Relaxed structures from a DFT study of Os on W's site at the ⟨100⟩ edge dislocation in W (Im-3m)

They can include metastable forms and reference structures, such as a clean host or a free molecule. Learned potentials proposed many of the starting structures, and made any amorphous part.

The defect in the dipole's cell (OsW587), relaxed in PBEsol with the first 384 atoms held:
588
Lattice="33.445 0 0 0.0809 31.2054 2.2307 0 0 8.9226" pbc="T T T"
W 2.45 0.112 2.232
W 15.821 0.064 2.232
W 5.795 0.27 2.232
W 12.425 0.322 2.232
W 9.115 0.389 2.233
W 17.658 2.068 2.232
W 0.664 2.185 2.232
W 3.999 2.333 2.232
W 14.274 2.309 2.232
W 7.396 2.539 2.232
W 10.779 2.627 2.232
W 22.636 4.068 2.231
W 25.859 4.076 2.231
W 19.402 4.161 2.232
W 29.096 4.163 2.231
W 16.137 4.323 2.232
W 32.348 4.284 2.231
W 2.171 4.414 2.232
W 12.809 4.541 2.233
W 5.481 4.56 2.232
W 8.957 4.834 2.232
W 21.084 6.326 2.231
W 24.266 6.288 2.231
W 27.449 6.329 2.231
W 17.896 6.437 2.232
W 30.641 6.422 2.231
W 0.392 6.541 2.232
W 14.69 6.59 2.232
W 3.595 6.667 2.232
W 11.393 6.681 2.233
W 6.807 6.814 2.232
W 22.718 8.534 2.231
W 25.854 8.534 2.232
W 19.59 8.608 2.232
W 28.993 8.598 2.231
W 16.487 8.743 2.232
W 32.126 8.707 2.232
W 1.792 8.837 2.232
W 13.454 8.913 2.232
W 4.85 8.987 2.232
W 7.802 9.185 2.233
W 10.563 9.183 2.232
W 21.205 10.814 2.231
W 24.3 10.77 2.231
W 27.401 10.803 2.231
W 18.135 10.932 2.232
W 30.495 10.9 2.231
W 0.12 11.032 2.232
W 15.109 11.109 2.232
W 3.159 11.185 2.232
W 12.132 11.34 2.232
W 6.156 11.366 2.233
W 9.147 11.52 2.232
W 22.769 13.034 2.231
W 25.846 13.027 2.231
W 19.71 13.134 2.232
W 28.918 13.105 2.231
W 31.969 13.237 2.232
W 16.683 13.304 2.232
W 1.557 13.392 2.232
W 13.679 13.516 2.232
W 4.576 13.559 2.232
W 7.603 13.698 2.233
W 10.657 13.694 2.232
W 18.22 15.505 2.232
W 33.437 15.603 2.232
W 15.21 15.702 2.232
W 3.022 15.76 2.233
W 6.063 15.893 2.233
W 9.124 15.944 2.233
W 12.184 15.875 2.233
W 1.46 17.969 2.232
W 4.512 18.101 2.233
W 13.72 18.072 2.232
W 7.584 18.179 2.233
W 10.661 18.172 2.233
W 2.935 20.306 2.233
W 6.028 20.403 2.233
W 9.13 20.437 2.233
W 12.224 20.392 2.233
W 4.436 22.608 2.233
W 13.839 22.598 2.232
W 7.576 22.673 2.232
W 10.712 22.672 2.233
W 2.789 24.784 2.233
W 5.981 24.877 2.233
W 9.164 24.918 2.233
W 12.345 24.88 2.233
W 4.334 27.044 2.233
W 14.027 27.045 2.232
W 7.571 27.131 2.233
W 10.794 27.138 2.233
W 2.628 29.161 2.232
W 5.926 29.295 2.233
W 12.462 29.318 2.232
W 9.198 29.371 2.233
W 0.782 0.036 4.463
W 4.119 0.189 4.463
W 14.101 0.205 4.463
W 7.46 0.346 4.463
W 10.766 0.388 4.463
W 32.454 2.115 4.462
W 15.971 2.182 4.463
W 2.324 2.257 4.463
W 5.684 2.424 4.463
W 12.457 2.529 4.462
W 9.075 2.605 4.463
W 21.022 4.102 4.462
W 24.245 4.059 4.462
W 27.475 4.113 4.462
W 17.77 4.238 4.462
W 30.719 4.221 4.462
W 0.532 4.348 4.462
W 14.488 4.428 4.463
W 3.808 4.481 4.462
W 7.179 4.674 4.463
W 10.594 4.912 4.462
W 22.674 6.297 4.462
W 25.855 6.3 4.462
W 19.489 6.374 4.462
W 29.042 6.37 4.462
W 16.29 6.512 4.463
W 32.237 6.48 4.462
W 1.988 6.603 4.462
W 5.187 6.731 4.463
W 13.061 6.655 4.463
W 8.479 6.904 4.462
W 24.284 8.525 4.462
W 21.151 8.563 4.462
W 27.423 8.559 4.462
W 30.56 8.65 4.462
W 18.032 8.67 4.462
W 0.24 8.77 4.463
W 14.951 8.826 4.463
W 3.329 8.908 4.463
W 11.968 9.009 4.462
W 6.335 9.067 4.464
W 9.197 9.36 4.463
W 22.75 10.782 4.462
W 25.85 10.777 4.462
W 28.95 10.845 4.462
W 19.666 10.865 4.462
W 16.614 11.014 4.463
W 32.033 10.962 4.462
W 1.644 11.107 4.463
W 13.614 11.212 4.463
W 4.661 11.273 4.463
W 7.637 11.475 4.463
W 10.658 11.481 4.463
W 24.307 13.019 4.462
W 21.236 13.073 4.462
W 27.384 13.057 4.462
W 18.192 13.211 4.462
W 30.446 13.166 4.462
W 0.043 13.313 4.463
W 15.179 13.408 4.463
W 3.068 13.475 4.463
W 6.085 13.639 4.463
W 12.176 13.619 4.463
W 9.13 13.722 4.463
W 31.923 15.524 4.463
W 16.715 15.603 4.463
W 1.507 15.683 4.463
W 4.54 15.831 4.463
W 13.7 15.797 4.463
W 7.59 15.933 4.464
W 10.656 15.926 4.463
W 2.984 18.04 4.463
W 15.238 17.995 4.463
W 12.194 18.133 4.463
W 6.046 18.15 4.464
W 9.123 18.187 4.464
W 13.764 20.341 4.463
W 4.48 20.361 4.463
W 7.579 20.429 4.463
W 10.68 20.424 4.464
W 2.869 22.557 4.463
W 6.007 22.647 4.463
W 12.279 22.643 4.463
W 9.146 22.681 4.463
W 4.387 24.836 4.464
W 13.94 24.833 4.463
W 7.574 24.906 4.463
W 10.756 24.91 4.463
W 2.711 26.986 4.463
W 5.955 27.093 4.463
W 9.185 27.148 4.463
W 12.408 27.104 4.463
W 4.28 29.231 4.463
W 14.113 29.237 4.463
W 7.566 29.345 4.463
W 10.829 29.363 4.463
W 2.45 0.112 6.693
W 15.821 0.064 6.694
W 5.795 0.27 6.694
W 12.425 0.322 6.694
W 9.115 0.389 6.694
W 17.658 2.068 6.693
W 0.664 2.185 6.693
W 3.999 2.333 6.693
W 14.274 2.309 6.694
W 7.396 2.539 6.694
W 10.779 2.627 6.694
W 22.636 4.068 6.693
W 25.859 4.076 6.693
W 19.402 4.161 6.693
W 29.096 4.163 6.693
W 16.137 4.323 6.693
W 32.348 4.284 6.693
W 2.171 4.414 6.693
W 12.809 4.541 6.694
W 5.481 4.56 6.694
W 8.957 4.834 6.694
W 21.084 6.326 6.693
W 24.266 6.288 6.693
W 27.449 6.329 6.693
W 17.896 6.437 6.693
W 30.641 6.422 6.693
W 0.392 6.541 6.693
W 14.69 6.59 6.693
W 3.595 6.667 6.693
W 11.393 6.681 6.694
W 6.807 6.814 6.693
W 22.718 8.534 6.693
W 25.854 8.534 6.693
W 19.59 8.608 6.693
W 28.993 8.598 6.693
W 16.487 8.743 6.693
W 32.126 8.707 6.693
W 1.792 8.837 6.693
W 13.454 8.913 6.693
W 4.85 8.987 6.694
W 7.802 9.185 6.694
W 10.563 9.183 6.694
W 21.205 10.814 6.693
W 24.3 10.77 6.692
W 27.401 10.803 6.693
W 18.135 10.932 6.693
W 30.495 10.9 6.693
W 0.12 11.032 6.693
W 15.109 11.109 6.693
W 3.159 11.185 6.693
W 12.132 11.34 6.693
W 6.156 11.366 6.694
W 9.147 11.52 6.694
W 22.769 13.034 6.693
W 25.846 13.027 6.693
W 19.71 13.134 6.693
W 28.918 13.105 6.693
W 31.969 13.237 6.693
W 16.683 13.304 6.693
W 1.557 13.392 6.693
W 13.679 13.516 6.694
W 4.576 13.559 6.694
W 7.603 13.698 6.694
W 10.657 13.694 6.694
W 18.22 15.505 6.693
W 33.437 15.603 6.694
W 15.21 15.702 6.693
W 3.022 15.76 6.694
W 6.063 15.893 6.694
W 9.124 15.944 6.694
W 12.184 15.875 6.694
W 1.46 17.969 6.694
W 4.512 18.101 6.694
W 13.72 18.072 6.694
W 7.584 18.179 6.694
W 10.661 18.172 6.694
W 2.935 20.306 6.694
W 6.028 20.403 6.694
W 9.13 20.437 6.694
W 12.224 20.392 6.694
W 4.436 22.608 6.694
W 13.839 22.598 6.694
W 7.576 22.673 6.694
W 10.712 22.672 6.694
W 2.789 24.784 6.694
W 5.981 24.877 6.694
W 9.164 24.918 6.694
W 12.345 24.88 6.694
W 4.334 27.044 6.694
W 14.027 27.045 6.694
W 7.571 27.131 6.694
W 10.794 27.138 6.694
W 2.628 29.161 6.694
W 5.926 29.295 6.694
W 12.462 29.318 6.694
W 9.198 29.371 6.694
W 0.782 0.036 8.924
W 4.119 0.189 8.924
W 14.101 0.205 8.925
W 7.46 0.346 8.925
W 10.766 0.388 8.925
W 32.454 2.115 8.924
W 15.971 2.182 8.924
W 2.324 2.257 8.924
W 5.684 2.424 8.925
W 12.457 2.529 8.924
W 9.075 2.605 8.925
W 21.022 4.102 8.924
W 24.245 4.059 8.924
W 27.475 4.113 8.924
W 17.77 4.238 8.924
W 30.719 4.221 8.924
W 0.532 4.348 8.924
W 14.488 4.428 8.925
W 3.808 4.481 8.924
W 7.179 4.674 8.924
W 10.594 4.912 8.924
W 22.674 6.297 8.924
W 25.855 6.3 8.924
W 19.489 6.374 8.924
W 29.042 6.37 8.923
W 16.29 6.512 8.924
W 32.237 6.48 8.924
W 1.988 6.603 8.924
W 5.187 6.731 8.925
W 13.061 6.655 8.925
W 8.479 6.904 8.924
W 24.284 8.525 8.924
W 21.151 8.563 8.924
W 27.423 8.559 8.924
W 30.56 8.65 8.924
W 18.032 8.67 8.924
W 0.24 8.77 8.924
W 14.951 8.826 8.924
W 3.329 8.908 8.924
W 11.968 9.009 8.924
W 6.335 9.067 8.925
W 9.196 9.36 8.925
W 22.75 10.782 8.924
W 25.85 10.777 8.924
W 28.95 10.845 8.924
W 19.666 10.865 8.924
W 16.614 11.014 8.925
W 32.033 10.962 8.924
W 1.644 11.107 8.925
W 13.614 11.212 8.924
W 4.661 11.273 8.925
W 7.637 11.475 8.925
W 10.658 11.481 8.925
W 24.307 13.019 8.924
W 21.236 13.073 8.924
W 27.384 13.057 8.924
W 18.192 13.211 8.924
W 30.446 13.166 8.924
W 0.043 13.313 8.925
W 15.179 13.408 8.924
W 3.068 13.475 8.924
W 6.085 13.639 8.925
W 12.176 13.619 8.925
W 9.13 13.722 8.925
W 31.923 15.524 8.924
W 16.715 15.603 8.924
W 1.507 15.683 8.924
W 4.54 15.831 8.924
W 13.7 15.797 8.924
W 7.59 15.933 8.924
W 10.656 15.926 8.924
W 2.984 18.04 8.924
W 15.238 17.995 8.924
W 12.194 18.133 8.924
W 6.046 18.15 8.924
W 9.123 18.187 8.924
W 13.764 20.341 8.924
W 4.48 20.361 8.924
W 7.579 20.429 8.924
W 10.68 20.424 8.924
W 2.869 22.557 8.924
W 6.007 22.647 8.924
W 12.279 22.643 8.924
W 9.146 22.681 8.924
W 4.387 24.836 8.924
W 13.94 24.833 8.924
W 7.574 24.906 8.924
W 10.756 24.91 8.924
W 2.711 26.986 8.924
W 5.955 27.093 8.924
W 9.185 27.148 8.924
W 12.408 27.104 8.924
W 4.28 29.231 8.924
W 14.113 29.237 8.924
W 7.566 29.345 8.924
W 10.829 29.363 8.924
W 24.231 1.832 2.231
W 20.969 1.884 2.232
W 27.504 1.912 2.232
W 30.803 2.046 2.232
W 21.247 15.333 2.231
W 24.306 15.265 2.231
W 27.365 15.318 2.231
W 30.406 15.448 2.232
W 22.774 17.518 2.23
W 25.825 17.518 2.23
W 19.75 17.688 2.231
W 28.851 17.651 2.231
W 31.871 17.814 2.232
W 16.746 17.901 2.232
W 24.28 19.704 2.224
W 21.291 19.857 2.231
W 27.269 19.85 2.23
W 30.268 20.022 2.231
W 18.317 20.095 2.231
W 33.308 20.173 2.232
W 15.293 20.275 2.232
W 22.845 21.994 2.234
W 25.622 22.026 2.238
W 28.577 22.222 2.232
W 19.966 22.291 2.233
W 31.638 22.368 2.232
W 1.303 22.498 2.232
W 16.94 22.463 2.232
W 26.626 24.397 2.219
W 22.057 24.522 2.225
W 29.838 24.539 2.233
W 18.739 24.615 2.232
W 33.039 24.665 2.232
W 15.533 24.769 2.232
W 24.515 26.351 2.22
W 27.961 26.646 2.229
W 20.623 26.652 2.229
W 31.266 26.793 2.233
W 1.084 26.923 2.233
W 17.293 26.882 2.232
W 22.66 28.555 2.224
W 26.043 28.673 2.234
W 19.159 28.891 2.232
W 29.439 28.877 2.233
W 32.768 29.022 2.232
W 15.773 29.138 2.232
W 24.315 30.808 2.232
W 21.008 30.877 2.232
W 27.637 30.938 2.231
W 17.611 31.14 2.232
W 30.984 31.097 2.232
W 22.601 1.839 4.462
W 25.862 1.86 4.462
W 19.319 1.966 4.463
W 29.15 1.977 4.462
W 22.774 15.282 4.462
W 25.839 15.277 4.462
W 19.73 15.408 4.462
W 28.888 15.377 4.462
W 24.3 17.493 4.462
W 21.253 17.585 4.462
W 27.342 17.573 4.462
W 30.359 17.734 4.462
W 18.25 17.797 4.462
W 33.386 17.894 4.462
W 22.772 19.725 4.462
W 25.787 19.745 4.462
W 28.765 19.937 4.462
W 19.813 19.99 4.462
W 31.784 20.1 4.462
W 1.396 20.243 4.463
W 16.813 20.192 4.462
W 24.219 21.871 4.462
W 21.448 22.189 4.463
W 27.091 22.151 4.461
W 30.101 22.298 4.462
W 18.472 22.381 4.462
W 33.191 22.436 4.463
W 15.396 22.537 4.463
W 24.991 24.309 4.463
W 28.254 24.476 4.462
W 20.375 24.55 4.462
W 31.447 24.602 4.463
W 1.194 24.726 4.463
W 17.139 24.695 4.463
W 22.875 26.267 4.463
W 26.274 26.538 4.462
W 29.628 26.728 4.463
W 18.94 26.775 4.462
W 32.901 26.859 4.463
W 15.659 26.969 4.463
W 24.366 28.582 4.462
W 20.981 28.662 4.463
W 27.756 28.787 4.462
W 17.461 29.023 4.462
W 31.112 28.952 4.463
W 0.977 29.092 4.463
W 22.665 30.805 4.462
W 25.97 30.862 4.462
W 19.332 30.996 4.462
W 29.313 31.02 4.463
W 32.649 31.171 4.463
W 24.231 1.832 6.693
W 20.969 1.884 6.693
W 27.504 1.913 6.693
W 30.803 2.047 6.693
W 21.247 15.333 6.693
W 24.306 15.265 6.693
W 27.365 15.318 6.693
W 30.406 15.448 6.693
W 22.774 17.518 6.694
W 25.825 17.518 6.693
W 19.75 17.688 6.693
W 28.851 17.651 6.694
W 31.871 17.815 6.693
W 16.746 17.901 6.693
W 24.28 19.704 6.7
W 21.291 19.857 6.694
W 27.269 19.85 6.693
W 30.268 20.022 6.693
W 18.317 20.095 6.694
W 33.309 20.173 6.693
W 15.293 20.275 6.693
W 22.845 21.993 6.69
W 25.622 22.026 6.685
W 28.577 22.222 6.692
W 19.966 22.291 6.692
W 31.638 22.368 6.693
W 1.303 22.498 6.693
W 16.939 22.463 6.692
W 26.626 24.397 6.707
W 22.058 24.521 6.698
W 29.837 24.54 6.692
W 18.739 24.615 6.693
W 33.039 24.665 6.693
W 15.533 24.769 6.693
W 24.516 26.35 6.705
W 27.961 26.646 6.695
W 20.623 26.652 6.696
W 31.266 26.793 6.693
W 1.084 26.923 6.693
W 17.292 26.882 6.693
W 22.66 28.555 6.7
W 26.043 28.673 6.691
W 19.159 28.891 6.692
W 29.439 28.877 6.693
W 32.768 29.022 6.693
W 15.772 29.138 6.693
W 24.315 30.808 6.692
W 21.008 30.877 6.692
W 27.638 30.938 6.693
W 17.611 31.14 6.693
W 30.984 31.097 6.693
W 22.601 1.839 8.924
W 25.862 1.86 8.924
W 19.319 1.966 8.923
W 29.15 1.977 8.924
W 22.774 15.284 8.923
W 25.838 15.278 8.923
W 19.731 15.41 8.924
W 28.888 15.377 8.923
W 24.299 17.496 8.923
W 21.256 17.593 8.923
W 27.338 17.577 8.923
W 30.359 17.732 8.924
W 18.25 17.797 8.924
W 33.386 17.894 8.924
W 22.78 19.749 8.923
W 25.777 19.764 8.923
W 28.765 19.934 8.924
W 19.81 19.987 8.924
W 31.783 20.099 8.924
W 1.396 20.244 8.924
W 16.812 20.192 8.923
W 24.23 21.992 8.922
W 27.098 22.142 8.923
W 21.445 22.174 8.924
W 30.096 22.298 8.924
W 18.471 22.38 8.924
W 33.189 22.436 8.924
W 15.396 22.536 8.924
Os 25.006 24.366 8.925
W 20.366 24.544 8.923
W 28.261 24.478 8.924
W 31.445 24.602 8.924
W 1.195 24.726 8.924
W 17.136 24.694 8.924
W 22.889 26.226 8.925
W 26.302 26.574 8.924
W 29.632 26.728 8.924
W 18.938 26.774 8.923
W 32.901 26.858 8.924
W 15.66 26.969 8.924
W 24.363 28.585 8.923
W 20.974 28.667 8.924
W 27.761 28.793 8.924
W 17.46 29.023 8.924
W 31.11 28.953 8.924
W 0.977 29.092 8.924
W 22.666 30.808 8.923
W 25.971 30.863 8.924
W 19.332 30.997 8.924
W 29.316 31.022 8.924
W 32.649 31.171 8.924
